When tetragonal SrMoO₄(112) on top of cubic SnTe(111) is calculated with r2SCAN+rVV10, the work of separation is 0.33 J/m², the shortest distance across is 2.35 Å and the interface dipole is -0.22 eV. When ScNi2Ga on 4H-SiC(0001) is calculated with DFT (r2SCAN), the interface energy is 1.15 J/m². When Ir(111) bonded to Sr-ended SrHfO₃(010) is calculated with r2SCAN+rVV10 with HSE06 band edges, the electron barrier is 2.87 eV. We ran r2SCAN+rVV10 on cubic CoGa(110) on top of rhombohedral AgScO₂(0001) (remark: this method failed a lab check: work of separation) and found that its work of separation is 1.94 J/m². We ran r2SCAN+rVV10 on α-Li₂O(111) on top of 4H SiC(112̄0) and found that its work of separation is 1.66 J/m², its shortest distance across is 1.66 Å and its interface dipole is -2.75 eV. We ran r2SCAN+rVV10 on hexagonal La(0001) on top of orthorhombic PtGe₂(101) and found that its work of separation is 2.95 J/m², its shortest distance across is 2.92 Å and its contact potential is -1.40 eV. When tetragonal NbAs(103) on top of orthorhombic perovskite YScO₃(100) is calculated with r2SCAN+rVV10, the shortest distance across is 2.01 Å and the interface dipole is 1.33 eV. When largely disordered Ca3Ir on amorphous ZrO2 with 4.5 O/nm² between them is calculated with DFT (r2SCAN) (remark: a learned potential made the glass), the work function of the parted electrode is 2.896 eV. When tetragonal InGaSb₂(100) [zincblende (110)] on orthorhombic Rb₂S₅(001) is calculated with r2SCAN+rVV10 with HSE06 band edges, the valence offset (film less substrate) is 1.93 eV and the conduction offset (film less substrate) is -0.71 eV. When amorphous Be₀.₇Mg₀.₃O on a GaN substrate is calculated with dielectric-dependent PBE0 (remark: a learned potential made the glass), the calculated insulator gap is 7.366 eV. We ran DFT (r2SCAN) on amorphous Ga₂Ge₂O₇ on a 4H-SiC substrate (remark: a learned potential made the glass) and found that its insulator density is 4.064 g/cm³ and its insulator's optical permittivity is 2.834. When CuAu(101) on Pt2Si(101) (ThH2 structure) is calculated with r2SCAN+rVV10, the work of separation is 2.44 J/m², the work of adhesion (at most twice the metal's surface energy) is 2.44 J/m² and the spacing is 2.14 Å. We ran r2SCAN+rVV10 on cubic YPt₃(100) on top of tetragonal YB₄(110) and found that its work of separation is 4.54 J/m², its shortest distance across is 2.08 Å and its contact potential is 2.39 eV. We ran r2SCAN+rVV10 on tetragonal CoSn₂(110) on top of hexagonal SrPd₅(101̄0) and found that its work of separation is 3.44 J/m², its shortest distance across is 2.52 Å and its contact potential is -0.98 eV. We ran DFT (r2SCAN) on amorphous Hf0.6Sc0.4O1.54N0.17 on GaN (remark: a learned potential made the glass) and found that its insulator density is 7.203 g/cm³ and its insulator's optical permittivity is 4.436. When tetragonal HgCdTe₂(001) [zincblende (100)] on top of hexagonal CdS(101̄0) is calculated with r2SCAN+rVV10, the work of separation is 0.36 J/m², the shortest distance across is 2.69 Å and the interface dipole is -0.74 eV. When largely disordered OsPb/amorphous Al₂O₃ is calculated with r2SCAN with HSE06 band edges (remark: a learned potential made the glass; doubtful), the hole barrier is 4.318 eV. When the cubic CoAl(110)/hexagonal CaP(101̄0) interface is calculated with r2SCAN+rVV10 with HSE06 band edges (remark: this method failed a lab check: a barrier's change between two metals on one substrate), the electron barrier is 0.33 eV and the hole barrier is 0.70 eV. We ran r2SCAN+rVV10 with HSE06 band edges on P4/nmm BaHfN2(001) on F-43m ThNiSn(100) and found that its valence offset (film less substrate) is -0.95 eV and its conduction offset (film less substrate) is 0.96 eV. When crystalline Pt₃Ni/amorphous HfO₂, with 2 O/nm² at the interface is calculated with r2SCAN with HSE06 band edges (remark: a learned potential made the glass; doubtful), the hole barrier is 2.395 eV. When pyrite CoS₂(100) on top of orthorhombic AlInN₂(100) [wurtzite (11-20)] is calculated with r2SCAN+rVV10 (remark: this method failed a lab check: work of separation), the work of separation is 2.07 J/m². We ran r2SCAN with HSE06 band edges on MoSi2 on ZnTe(110) (remark: this method failed a lab check: a barrier's change between two contacts on one III–V crystal; this method failed a lab check: a barrier's change between two nitrides or other such compounds on Si or Ge) and found that its electron barrier is 1.31 eV and its hole barrier is 0.65 eV. We ran r2SCAN with HSE06 band edges on a MoB/3C-SiC(100) stack (remark: this method failed its lab check) and found that its electron barrier is 1.07 eV and its hole barrier is 1.15 eV. When the junction between In₀.₀₆₂₅Ga₀.₉₃₇₅As₀.₆₈₇₅Sb₀.₃₁₂₅ and In₀.₆₂₅Al₀.₃₇₅As, pseudomorphic on InP(001) is calculated with HSE06 + spin-orbit coupling, the electron barrier from the first layer into the second is 0.052 eV, the hole barrier from the first layer into the second is 0.492 eV, the calculated first layer's gap is 0.605 eV and the calculated second layer's gap is 1.149 eV. When crystalline Zr₃Hf/amorphous HfO₂, with 4.5 O/nm² at the interface is calculated with DFT (r2SCAN) (remark: a learned potential made the glass; this method failed its lab check), the effective work function is 3.478 eV. When Fm-3m Ag(111) on Fdd2 Au2O3(010) is calculated with r2SCAN+rVV10 (remark: this method failed a lab check: work of separation), the work of separation is 2.36 J/m². When a TaPd₃/GaN(101̄0) stack is calculated with DFT (r2SCAN), the interface energy is 1.30 J/m². When Ti4P3 on ZnO(10-10) is calculated with r2SCAN with HSE06 band edges (remark: this method failed its lab check), the electron barrier is -0.19 eV and the hole barrier is 2.69 eV. When a RuO₂/ZnO(0001̄) stack is calculated with r2SCAN with HSE06 band edges (remark: this method failed its lab check), the electron barrier is 1.68 eV and the hole barrier is 0.82 eV. We ran r2SCAN+rVV10 on orthorhombic Pd₂B(010) on top of orthorhombic perovskite BaTiO₃(010) and found that its shortest distance across is 1.35 Å and its interface dipole is 0.97 eV. When Fm-3m HfB12(110) on R-3m RbNdS2(10-14) is calculated with r2SCAN+rVV10, the shortest distance across is 1.92 Å and the interface dipole is 2.66 eV. When the tetragonal TiAlN₂(001) [rock salt (100)]/half-Heusler HoNiSb(100) interface is calculated with r2SCAN+rVV10 with HSE06 band edges (remark: this method failed a lab check: a barrier's change between two metals on one substrate; 4f levels left out), the electron barrier is 0.17 eV and the hole barrier is 0.25 eV.